Calculated properties

* gas-phase dissociative ionization e⁻ + TeCl(NEt2) → Te(NEt2)⁺ + Cl + 2 e⁻: CCSD(T)//ωB97X-D3(BJ) (remark: not checked against measurements; a ground state's spin is unsure) thermochemical onset at 0 K 9.92 eV
* La-doped HfO2/SiO2 bilayer on the Si(001) substrate, O atom (bonded to 2 Si at 1.66 to 1.67 Å and 1 La at 2.71 Å; 2.5 Å from the defect's centre; at the SiO2/HfO2 interface nearest the channel's upper face) at an O vacancy with added F (charge +1; at the SiO2/HfO2 interface nearest the channel's upper face) in a stack: HSE06 ΔSCF (remark: atoms' shifts narrowly missed their lab check; one small model of the interface) O 1s chemical shift relative to the same atom in the absence of the defect 0.91 eV
* OH-terminated α-cristobalite SiO2(101) with 4.9 single Si-OH groups per nm², band of the antisymmetric C-H stretch of CH3 bonded to Ga (4 modes per cell) at the reacting site after the step O-SiMe3* + GaMe3 → O-GaMe2* + SiMe4 (earlier: SiMe3(NMe2) binds at O-H and loses NMe2 as HNMe2), 1.6 nm² supercell: PBEsol (remark: not checked against measurements; the product may have lower forms) integrated IR absorption intensity per cell, polarised along the surface normal 5.4 km/mol
* A-type La2O3, Ti_La, charge 0, spin 1/2, about Cs symmetry, nucleus: O with 1 Ti at 2.03 Å and 3 La at 2.45 to 2.51 Å, 2.03 Å from the atom with the most spin: r2SCAN on HSE06 geometries ¹⁷O quadrupolar coupling constant CQ -0.89 MHz, Voronoi spin population of the atom 0.036 electrons
* a single Sn adatom on Si(100)-(2×1), with one Cl on each dimer atom: transition-state theory on PBEsol with r2SCAN+rVV10's prefactor (remark: the same calculation in r2SCAN+rVV10 missed its lab check on barriers; the adatom is metastable, as it's lower once it enters or rearranges the surface) jump rate per path in the next-easiest direction after the easiest at 25 °C 1.5e-05 s⁻¹, jump rate per path in the next-easiest direction after the easiest at 100 °C 0.039 s⁻¹, jump rate per path in the next-easiest direction after the easiest at 250 °C 320 s⁻¹, jump rate per path in the next-easiest direction after the easiest at 400 °C 46000 s⁻¹
* ZrSi2 (space group Cmcm, no. 63), vacancy-mediated Pd diffusion, on Zr's site, paired with a Zr vacancy, axes c < a < b: r2SCAN palladium Bader net charge in the minimum-energy state -0.78 e, magnetic moment of Pd in the lowest-energy state 0 μB, ground-state relaxation volume -8.5 Å3, closest Pd-Si contact in the lowest-energy structure 2.36 angstrom
* HfB2 (space group P6/mmm, no. 191), Re_Hf: PBEsol on r2SCAN geometries (remark: not checked against measurements; may not be converged with the cell's size) Re impurity formation energy, referenced to bulk Re and bulk Hf 4.02 eV
* MoH2(O)2···AlH2Br product complex formed by gas-phase ligand exchange between MoH(O)2Br and AlH3, singlet state: PBE0-D3(BJ)//ωB97X-D3(BJ) (remark: not checked against measurements) relative enthalpy at 298 K (vs. separated reactants) -185.5 kJ mol⁻¹